First-principles data

Task: estimate the EV93 result for the (010) face of orthorhombic Rh2CoCu2Al5 (Amm2) (6.3 Å film).
Answer: net magnetic moment 0.0 μB per atom

Q: What does HISS give for the (11-20) surface of Co5Pd3 (P3m1) (3.9 Å film) (remark: doubtful: the run may have ended in a false, metastable or unconverged electronic or spin state)?
A: The net magnetic moment is 1.5 μB per atom.

Q: What does r2SCAN give for TaTi2O6 (P42/mnm)?
A: The net magnetic moment is 0.1 μB per atom.

Task: estimate the r2SCAN result for the (100) face of tetragonal WFeIr2 (I4/mmm) (5.7 Å film).
Answer: net magnetic moment 0.6 μB per atom

Task: estimate the PBEsol result for the (001) face of tetragonal Fe2Pt (I41/amd) (5.6 Å film).
Answer: net magnetic moment 2.1 μB per atom

Q: What does rev-vdW-DF2 give for tetragonal CuSn3O4 (I4mm)?
A: The net magnetic moment is 0.0 μB per atom.

Q: What does HSE06 give for the (11-20) surface of AgMnSe2 (P-3m1) (7.5 Å film)?
A: The net magnetic moment is 1.0 μB per atom.

Task: estimate the r2SCAN result for rhombohedral Ca7ZnRu2O12 (R32).
Answer: net magnetic moment 0.2 μB per atom